Calculated properties

formula; symmetry; case; functional; phonon frequency at 50% of cumulative κ_lat (grain size 100 nm) [cm^-1]; phonon frequency at 90% of cumulative κ_lat (grain size 100 nm) [cm^-1]
Co2TeO3Cl2; P21/m; at 300 K; r²SCAN+U+rVV10; 54; 183
LaZrSbO6; P312; at 300 K; r2SCAN; 71; 260